DFT results

With harmonic transition-state theory on r2SCAN+rVV10//rev-vdW-DF2, we obtain for Si2H6* → SiH3SiH2* + H* on Ru(10-15) precovered with 5.9 Si/nm² (lateral cell area: 1.35 nm²) (remark: the same calculation in rev-vdW-DF2 missed its lab check on clean surfaces' barriers) a log10 of the reaction probability per collision from the gas (300 °C) of 0.0. With harmonic transition-state theory on r2SCAN+rVV10//rev-vdW-DF2, we obtain for CH3OH* → CH2OH* + H* on Rh(111) with 2.5 Me-amd per nm² (1.57 nm² cell, Me-amd: N,N'-dimethylacetamidinate) (remark: the same calculation in rev-vdW-DF2 missed its lab check on clean surfaces' barriers; any barrier to entering the layer is left out; the slab's lower magnetic state isn't used) a log10 of the reaction probability per collision from the gas (300 °C, if the layer doesn't block it) of -2.2.